DFT results

r2SCAN run on CoNi6Rh2 [C2/m] finished: plasma frequency = 4.60 eV, rms Fermi velocity = 2.98 ×10⁵ m/s, resistivity times mean free path = 8.89 ×10⁻¹⁶ Ω m², lowest plasma frequency = 3.86 eV, highest plasma frequency = 5.06 eV, resistivity times mean free path along best axis = 7.92 ×10⁻¹⁶ Ω m²
r2SCAN run on Y2Pt3AuSn4 [P-4m2] finished: plasma frequency = 5.17 eV, rms Fermi velocity = 7.97 ×10⁵ m/s, resistivity times mean free path = 15.0 ×10⁻¹⁶ Ω m², lowest plasma frequency = 5.08 eV, highest plasma frequency = 5.22 eV, resistivity times mean free path along best axis = 14.6 ×10⁻¹⁶ Ω m²
r2SCAN run on Ti10PtSb5 [I422] finished: plasma frequency = 1.85 eV, rms Fermi velocity = 1.97 ×10⁵ m/s, resistivity times mean free path = 30.9 ×10⁻¹⁶ Ω m², lowest plasma frequency = 1.29 eV, highest plasma frequency = 2.63 eV, resistivity times mean free path along best axis = 16.5 ×10⁻¹⁶ Ω m²
r2SCAN run on HfCoNi2 [P4/mmm] finished: plasma frequency = 3.42 eV, rms Fermi velocity = 3.19 ×10⁵ m/s, resistivity times mean free path = 20.2 ×10⁻¹⁶ Ω m², lowest plasma frequency = 3.30 eV, highest plasma frequency = 3.64 eV, resistivity times mean free path along best axis = 14.9 ×10⁻¹⁶ Ω m²